Simulation summary

Task: estimate the DFT-PBEsol result for Al5PSb4 (I-4).
Answer: polycrystalline transverse sound velocity 2.808 km s⁻¹ and Debye temperature ΘD from the average sound velocity 309.3 K

Task: estimate the DFT-PBEsol result for Fe6Pt3PdNi2 (P4/mmm).
Answer: polycrystalline transverse sound velocity 2.939 km s⁻¹ and Debye temperature ΘD from the average sound velocity 419.7 K

Task: estimate the DFT-r2SCAN result for Ta3RhFe2Al3 (P-62m) (on the lattice of Hf3RhFe2Al3).
Answer: polycrystalline transverse sound velocity 2.514 km s⁻¹ and Debye temperature ΘD from the average sound velocity 332.3 K

Task: estimate the PET-OMAD-S (machine-learned potential) result for HfZrTaNbSn2 (Aem2).
Answer: polycrystalline transverse sound velocity 1.799 km s⁻¹ and Debye temperature ΘD from the average sound velocity 220.6 K